HgZnSeTe [Pmn21, orthorhombic] by DFT (LDA) -> Debye characteristic temperature from elastic data 186.7 K
Rh3InGaS2 [R-3m, rhombohedral] by DFT-PBEsol -> Debye characteristic temperature from elastic data 342.2 K
MoB [Pnma] by DFT-PBEsol -> Debye characteristic temperature from elastic data 635.0 K; vs experimental value: MoB (phase not stated): Debye temperature 553 K (calorimetric, low-temperature specific heat)
Ga6P5As [C2, monoclinic] by hybrid DFT (HSE06) -> Debye characteristic temperature from elastic data 429.7 K
CrFe3Co8 [Cm, monoclinic] by MEAM (force field) -> Debye characteristic temperature from elastic data 430.4 K
TaNi [P4/nmm, tetragonal] by DFT-PBEsol -> Debye characteristic temperature from elastic data 343.0 K
Pd3PtZnCd [I4/mmm, tetragonal] by DFT (r2SCAN) -> Debye characteristic temperature from elastic data 275.6 K
Rb5H3Cl2 [C2/m] by DFT-PBEsol -> Debye characteristic temperature from elastic data 181.1 K
TaMo5Pt10 [Immm, orthorhombic] by EAM (force field) -> Debye characteristic temperature from elastic data 181.4 K
Ir3Ni3GeSi5 [Pmm2, orthorhombic] by MACE-MPA-0 (machine-learned potential) -> Debye characteristic temperature from elastic data 353.7 K
CdBeHg2Te4 [I-42m, tetragonal] by vdW-DF2 -> Debye characteristic temperature from elastic data 150.2 K
Mg6SSe5 [C2/m, monoclinic] by GAM -> Debye characteristic temperature from elastic data 370.2 K
Y4NiPd3As4 [Pm, monoclinic] by SevenNet-l3i5 (machine-learned potential) -> Debye characteristic temperature from elastic data 283.4 K
In2GaAl2As5 [C2, monoclinic] by SevenNet-0 (machine-learned potential) -> Debye characteristic temperature from elastic data 252.7 K
La2NiN2 [Fmmm, orthorhombic] by DFT-PBEsol -> Debye characteristic temperature from elastic data 361.4 K
Ag2In2GeO6 [C2/m] by DFT-PBEsol -> Debye characteristic temperature from elastic data 298.2 K
Na3LiCu2As2 [Pm, monoclinic] by DFT-PBEsol -> Debye characteristic temperature from elastic data 278.6 K, mh* (harmonic average over directions) 0.468 m_e
Pd3NiSi4 [Pm, monoclinic] by PET-OMat-S (machine-learned potential) -> Debye characteristic temperature from elastic data 382.5 K
Co4Pt5Cu [Cm, monoclinic] by EAM (force field) -> Debye characteristic temperature from elastic data 248.4 K
RbKC2 [Pnma] by DFT-PBEsol -> Debye characteristic temperature from elastic data 215.6 K
SrLa2S2F4 [I4/mmm, tetragonal] by DFT-PBEsol -> Debye characteristic temperature from elastic data 379.2 K
Mg2Mn2TeSe3 [Fmm2, orthorhombic] by DFT-PBEsol (remark: not the ground state) -> Debye characteristic temperature from elastic data 200.2 K
Hf2Fe2Cu [C2/c, monoclinic] by PET-OMat-S (machine-learned potential) -> Debye characteristic temperature from elastic data 268.1 K
Sr2Ir2Sn [C2/c, monoclinic] by DFT-PBEsol -> Debye characteristic temperature from elastic data 226.0 K